Calculated properties

| Formula | Symmetry | Case | Method | Electronic DOS in a window of about ±0.4 eV centered on the Fermi energy [states/eV per atom] |
|---|---|---|---|---|
| C2Sc5Y | C2/m | - | r²SCAN-L | 1.036 |
| C3Hf8N3S2 | P-3m1 | neutral V(N) (site 2 of 2), 48-atom cell | HSE | 0.263 |